Calculated properties

1. fct FePt, biaxial ε∥ = -1.6%, (001) plane: MEAM (force field) (remark: without LO-TO splitting) highest zone-center phonon frequency 225 cm⁻¹
2. cubic Nb4N (space group Pm-3m, no. 221): SevenNet-0 (machine-learned potential) (remark: without LO-TO splitting) highest zone-center phonon frequency 353 cm⁻¹
3. monoclinic BaPI (space group Cc, no. 9), biaxial ε∥ = +0.8%, (010) plane: PBE (remark: without LO-TO splitting) highest zone-center phonon frequency 197 cm⁻¹
4. CsCl-type RhAl: rSCAN (remark: without LO-TO splitting) highest zone-center phonon frequency 277 cm⁻¹
5. rhombohedral SnSb2Se2Te2 (space group R-3m, no. 166): PET-OMat-S (machine-learned potential) (remark: without LO-TO splitting) highest zone-center phonon frequency 169 cm⁻¹
6. trigonal ordered Mg0.5Zn0.5O (space group P-3m1, no. 164), under uniaxial strain of +2.4% in the [11-20] direction, other dimensions fixed: PBEsol (remark: without LO-TO splitting) highest zone-center phonon frequency 623 cm⁻¹
7. Ta3VO10 (space group Pm), +1.5% biaxial strain in the (100) plane: PBEsol (remark: without LO-TO splitting) highest zone-center phonon frequency 938 cm⁻¹
8. trigonal B4Al2N5P (space group P3m1, no. 156): MACE-MPA-0 (machine-learned potential) (remark: without LO-TO splitting) highest zone-center phonon frequency 1125 cm⁻¹
9. cubic AgCu2Sb (space group F-43m, no. 216), under 6 GPa pressure: PET-MAD-S 1.6 (machine-learned potential) (remark: without LO-TO splitting) highest zone-center phonon frequency 148 cm⁻¹
10. full-Heusler FeCo2In, under 6 GPa pressure: PBEsol (remark: without LO-TO splitting) highest zone-center phonon frequency 260 cm⁻¹
11. trigonal MgPb2Zn3Se6 (space group P31m, no. 157): PET-OMat-S+D3(BJ) (machine-learned potential) (remark: without LO-TO splitting) highest zone-center phonon frequency 287 cm⁻¹
12. YSc4N5 (space group C2/m): r2SCAN (remark: without LO-TO splitting) highest zone-center phonon frequency 629 cm⁻¹
13. trigonal InGaPAs (space group P3m1, no. 156), biaxial ε∥ = +2.4%, (0001) plane: PET-OMAD-S (machine-learned potential) (remark: without LO-TO splitting) highest zone-center phonon frequency 305 cm⁻¹
14. trigonal Se (space group P3121, no. 152), biaxial ε∥ = +3%, (0001) plane: PBEsol+D3(BJ) (remark: without LO-TO splitting) highest zone-center phonon frequency 204 cm⁻¹ [experimental value: unstrained Se (trigonal, P3121): highest zone-centre phonon 29.5 meV (A1 mode, Raman)]
15. hexagonal TiSiC2 (space group P63mc, no. 186): PBE (remark: without LO-TO splitting) highest zone-center phonon frequency 783 cm⁻¹
16. orthorhombic ordered Hf0.25Zr0.75N (space group Cmmm, no. 65): PET-OMat-S (machine-learned potential) (remark: without LO-TO splitting) highest zone-center phonon frequency 491 cm⁻¹